DFT results

Calculations on Ru on Ti's site in tetragonal SrTiO3 (I4/mcm) (charge -1, spin 1/2, about C4h symmetry, nucleus: Ru with 6 O at 1.99 to 2.03 Å, part of the defect and with the most spin) with DD-PBE0 on HSE06 geometries (remark: not checked against measurements; some of the distortion may be the host's own) yield a ¹⁰¹Ru nuclear quadrupole coupling constant e²qQ/h of -162 MHz.
With hybrid DFT (HSE06), we obtain for Ru in an interstitial position (Ruᵢ) in alpha-Al₂O₃ (charge -1, spin 1/2, about C1 symmetry, nucleus: Ru with 4 O at 2.01 to 2.52 Å and 3 Al at 2.19 to 2.28 Å, part of the defect and with the most spin) (remark: not checked against measurements; this charge is never the stable one) a ¹⁰¹Ru nuclear quadrupole coupling constant e²qQ/h of -162 MHz and an EFG asymmetry parameter η of 0.77.